Computed values

Calculations on ZrRhCuIn (F-43m) with r²SCAN yield an energy of formation of -0.52 eV/atom.
With MACE-MPA-0 (machine-learned potential), we obtain for Fe9Al2In (P-3m1) an energy of formation of -0.03 eV/atom.
With SevenNet-0 (machine-learned potential), we obtain for NbNiAs (P-62m) an energy of formation of -0.48 eV/atom.
With SevenNet-l3i5 (machine-learned potential), we obtain for FeCo₃Zn₄ (P4/mmm) an energy of formation of -0.02 eV/atom.
With BEEF-vdW, we obtain for Li₇Pt₂ (P-31m) an energy of formation of -0.30 eV/atom.
With rSCAN, we obtain for In₂O₆BrCl (R3m) (remark: doubtful: it includes the strain energy of another functional's geometry) an energy of formation of -0.21 eV/atom.
Calculations on AtBr2F (Cmc21) with r²SCAN+D3(BJ) yield an energy of formation of -0.85 eV/atom.
Calculations on RbRaF₆ (P-3) with r²SCAN yield an energy of formation of -2.18 eV/atom.
With LAK, we obtain for Cs₄BeAs₂ (R-3m) an energy of formation of -0.52 eV/atom.
With PET-OMat-S (machine-learned potential), we obtain for Ta₃Nb₂MoC₆ (P3m1) an energy of formation of -0.47 eV/atom.
With r²SCAN+D3(BJ), we obtain for CsMg₄SbAs₂ (P4/mmm) (remark: doubtful: it includes the strain energy of another functional's geometry) an energy of formation of -0.74 eV/atom.
Calculations on Pu₂InSi (P4/mmm) with PBEsol (remark: not the ground state) yield an energy of formation of -0.39 eV/atom.